{"compound": "α-alumina", "space_group": "#167", "system": "Na atom occupying an Al lattice site (Na_Al), charge 0, spin 1, about C1 symmetry, nucleus: Al with 6 O at 1.83 to 2.00 Å, 1.86 Å from the atom with the most spin, mean of 2 alike", "method": "DFT-HSE06", "remark": "the isotropic part lacks core polarization", "smallest-magnitude principal component of A(²⁷Al) [MHz]": -7.33, "principal ²⁷Al hyperfine coupling of second-largest magnitude [MHz]": -8.67, "²⁷Al principal hyperfine constant Aii (largest in magnitude) [MHz]": -9.00}